Simulation summary

orthorhombic Sc<sub>7</sub>Ge<sub>2</sub>Te<sub>2</sub> (Imm2) by r²SCAN -> density of electronic states at ε<sub>F</sub> 0.55 per eV per atom
monoclinic Sc<sub>6</sub>GaAs<sub>2</sub>S<sub>3</sub> (C2/m) by r²SCAN -> density of electronic states at ε<sub>F</sub> 0.28 per eV per atom
hexagonal Zr<sub>5</sub>Sn<sub>3</sub>P (P6<sub>3</sub>/mcm) by r²SCAN -> density of electronic states at ε<sub>F</sub> 0.42 per eV per atom
rhombohedral MgAu<sub>4</sub>Zn<sub>2</sub>Al (R-3m) by r²SCAN -> density of electronic states at ε<sub>F</sub> 0.24 per eV per atom
tetragonal Ba<sub>3</sub>ScZn<sub>4</sub> (P4/mmm) by r²SCAN -> density of electronic states at ε<sub>F</sub> 0.64 per eV per atom
orthorhombic La<sub>3</sub>Co<sub>3</sub>In (Cmcm) by r²SCAN -> density of electronic states at ε<sub>F</sub> 0.73 per eV per atom
rhombohedral CaScBi<sub>2</sub> (R-3m) by r2SCAN+rVV10 -> density of electronic states at ε<sub>F</sub> 0.44 per eV per atom
tetragonal Y<sub>5</sub>Mg<sub>4</sub>Al<sub>4</sub> (I4/m) by r²SCAN -> density of electronic states at ε<sub>F</sub> 0.61 per eV per atom
tetragonal Hf<sub>2</sub>Ni<sub>2</sub>Rh<sub>4</sub>C (I4/mmm) by r²SCAN -> density of electronic states at ε<sub>F</sub> 0.024 per eV per atom
YMgGa3 (I-4m2) by r²SCAN -> density of electronic states at ε<sub>F</sub> 0.48 per eV per atom
Zr2ZnB2 (Cmmm) by r²SCAN -> density of electronic states at ε<sub>F</sub> 0.21 per eV per atom
tetragonal HfZr<sub>9</sub>Sn<sub>2</sub> (P4/mmm) by r²SCAN -> density of electronic states at ε<sub>F</sub> 1.10 per eV per atom
monoclinic Hf<sub>4</sub>Zr<sub>3</sub>N<sub>8</sub> (C2/m) by r²SCAN -> density of electronic states at ε<sub>F</sub> 0.21 per eV per atom
tetragonal LaCoRh<sub>2</sub>B (P4/mmm) by r²SCAN -> density of electronic states at ε<sub>F</sub> 0.28 per eV per atom
monoclinic AuCrTe<sub>4</sub> (P2/m) by r2SCAN+rVV10 -> density of electronic states at ε<sub>F</sub> 0.068 per eV per atom
tetragonal Pd<sub>12</sub>ZnAl<sub>3</sub> (P4/mmm) by r²SCAN -> density of electronic states at ε<sub>F</sub> 0.80 per eV per atom